DFT results

Crystal, Space group, Case, Theory, Result
PH4I, P4/nmm, "As substituting for P, 1 in 8", r2SCAN+D3(BJ), lattice constant a 6.279 Å; lattice parameter c 4.625 Å; average nearest-neighbor distance at the 4-coordinate dopant site 1.496 Å; ΔV_atom/V_atom 0.670 %
Sn3PtS6Te2, Cm, "indium-on-tin substitution (In_Sn) (next to 4 S and 2 Te), on 1 of 12 sublattice sites", r²SCAN, lattice constant a 12.83 Å; b-axis length 7.752 Å; lattice parameter c 7.401 Å; average nearest-neighbor distance at the 6-coordinate dopant site 2.745 Å; ΔV_atom/V_atom -0.375 %
HfZrTaSe6, P3m1, "Te substituting for Se (site 2 of 6), 1 in 24", r2SCAN+D3(BJ), lattice constant a 3.684 Å; lattice parameter c 18.71 Å; average nearest-neighbor distance at the 3-coordinate dopant site 2.850 Å; ΔV_atom/V_atom 1.084 %
thallium monotelluride (TlTe), C2/c, "indium-on-thallium substitution (In_Tl), on 1 of 16 sublattice sites", GGA-PBEsol, lattice constant a 14.24 Å; b-axis length 12.81 Å; lattice parameter c 6.071 Å; average nearest-neighbor distance at the 10-coordinate dopant site 3.451 Å; ΔV_atom/V_atom -0.346 %
silver tetracyanoborate (AgBC4N4), P-43m, "gallium-on-nitrogen substitution (Ga_N), on 1 of 16 sublattice sites", r²SCAN, lattice constant a 5.793 Å; mean separation between the doped site and its nearest neighbour (NN) 1.898 Å; ΔV_atom/V_atom 2.276 %
ZrTaNb2, P4/mmm, -, r²SCAN, lattice constant a 3.337 Å; lattice parameter c 6.912 Å
Ga6AlAs5Sb2, P1, "Te substituting for Sb (next to 3 Al and 1 Ga), 1 in 6", r²SCAN, lattice constant a 4.132 Å; b-axis length 4.121 Å; lattice parameter c 23.64 Å; average nearest-neighbor distance at the 4-coordinate dopant site 2.707 Å; ΔV_atom/V_atom 0.882 %
SrRu2BGe2, P4/mmm, "K substituting for Sr, 1 in 4", r²SCAN, lattice constant a 4.172 Å; lattice parameter c 5.720 Å; average nearest-neighbor distance at the 2-coordinate dopant site 2.834 Å; ΔV_atom/V_atom 0.359 %
Sb4Se3, R-3m, -, r2SCAN+D3(BJ), lattice constant a 4.117 Å; lattice parameter c 40.46 Å
B2NP, Pmn21, "silicon-on-boron substitution (Si_B) (4-fold site), on 1 of 32 sublattice sites", r²SCAN, lattice constant a 2.894 Å; b-axis length 5.118 Å; lattice parameter c 4.757 Å; mean separation between the doped site and its nearest neighbour (NN) 1.730 Å; ΔV_atom/V_atom 1.754 %
Zr3Pd2Al, P4/mmm, "hafnium-on-zirconium substitution (Hf_Zr) (next to 4 Al, 4 Pd and 4 Zr), on 1 of 12 sublattice sites", r²SCAN, lattice constant a 3.072 Å; lattice parameter c 11.77 Å; average nearest-neighbor distance at the 12-coordinate dopant site 2.975 Å; ΔV_atom/V_atom -0.247 %
ZnTe, P6422, "Ge substituting for Zn, 1 in 12", r²SCAN, lattice constant a 4.295 Å; lattice parameter c 9.855 Å; average nearest-neighbor distance at the 4-coordinate dopant site 2.883 Å; ΔV_atom/V_atom 1.467 %
Na2MgH4S2O8, P-1, "selenium-on-oxygen substitution (Se_O) (site 4 of 4), on 1 of 16 sublattice sites", r2SCAN+D3(BJ), lattice constant a 5.165 Å; b-axis length 5.807 Å; lattice parameter c 7.979 Å; average nearest-neighbor distance at the 3-coordinate dopant site 2.154 Å; ΔV_atom/V_atom 10.09 %
CuAu-type copper indium disulfide, -, "zinc-on-indium substitution (Zn_In), 10% Zn substitution", r²SCAN, lattice constant a 3.910 Å; lattice parameter c 5.476 Å; average nearest-neighbor distance at the 4-coordinate dopant site 2.348 Å; ΔV_atom/V_atom -1.346 %
YScN2, P2/m, "carbon-on-nitrogen substitution (C_N) (site 2 of 4), on 1 of 12 sublattice sites", r²SCAN, lattice constant a 5.787 Å; b-axis length 3.336 Å; lattice parameter c 8.188 Å; average nearest-neighbor distance at the 6-coordinate dopant site 2.377 Å; ΔV_atom/V_atom 0.938 %
TaAu2Cu, P4mm, -, r²SCAN, lattice constant a 2.871 Å; lattice parameter c 7.791 Å; D_calc 16.51 g/cm3; mean distance to the closest neighbouring atom 2.736 Å; minimum interatomic distance 2.677 Å
BaPt4Ge12, Im-3, "aluminum-on-germanium substitution (Al_Ge), 8.33% Al substitution", r²SCAN, lattice constant a 8.752 Å; average nearest-neighbor distance at the 4-coordinate dopant site 2.573 Å; ΔV_atom/V_atom 1.180 %
Zr3WN6, Cmc21, -, r²SCAN, lattice constant a 8.592 Å; b-axis length 10.93 Å; lattice parameter c 5.321 Å
HfTi3VN5, Cm, -, r²SCAN, lattice constant a 10.01 Å; b-axis length 3.035 Å; lattice parameter c 7.433 Å
Mo3VSe4Te4, P3m1, -, r2SCAN+rVV10, lattice constant a 3.433 Å; lattice parameter c 27.06 Å
CaGa2As2, P63/mmc, "indium-on-gallium substitution (In_Ga), on 1 of 28 sublattice sites", r²SCAN, lattice constant a 3.982 Å; lattice parameter c 16.76 Å; average nearest-neighbor distance at the 4-coordinate dopant site 2.640 Å; ΔV_atom/V_atom 0.582 %
pyrochlore lanthanum stannate, -, "hafnium-on-lanthanum substitution (Hf_La), on 1 of 8 sublattice sites", r²SCAN, lattice constant a 10.71 Å; average nearest-neighbor distance at the 8-coordinate dopant site 2.459 Å; ΔV_atom/V_atom -0.514 %
Mg2PN3, Cmc21, "iridium-on-magnesium substitution (Ir_Mg), on 1 of 12 sublattice sites", HSE06, lattice constant a 9.778 Å; b-axis length 5.654 Å; lattice parameter c 4.671 Å; average nearest-neighbor distance at the 4-coordinate dopant site 2.173 Å; ΔV_atom/V_atom 0.139 %
HfSn2PtSe8, P3m1, "niobium-on-tin substitution (Nb_Sn) (site 1 of 2), on 1 of 6 sublattice sites", r2SCAN+D3(BJ), lattice constant a 3.775 Å; lattice parameter c 23.91 Å; average nearest-neighbor distance at the 6-coordinate dopant site 2.607 Å; ΔV_atom/V_atom -0.668 %